Calculated properties

DFT (r2SCAN) gives Au2In2C3 (space group R3m) a calculated energy gap of 0.00 eV. HSE06+D3 predicts that CO2 (space group Pbcn) (at 4.5 GPa) has a calculated energy gap of 8.61 eV. HSE03 gives ordered Cd0.75Hg0.25Se0.25S0.75 (space group Ima2) a calculated energy gap of 1.21 eV. r2SCAN+rVV10 predicts that MoGe3S4Se4 (space group P3m1) has a calculated energy gap of 0.00 eV.